* low-density a-InGaZnO4 (ρ = 5.24 g/cm³), O atom (bonded to 1 In, 1 Ga and 1 Zn; 3.24 Å from the defect) at interstitial H (charge -1; as a hydroxyl; nearest metals Zn at 2.6 Å, In at 2.7 Å, In at 2.7 Å, Ga at 3.0 Å and Ga at 3.3 Å): HSE06 on r²SCAN geometries (remark: such values missed their lab check; a learned potential made the glass; metals trap two of the electrons, and in HSE06 such forms are almost never as stable as charge +1; includes a lasting rearrangement of the glass) quadrupole coupling C_Q of ¹⁷O 5.02 MHz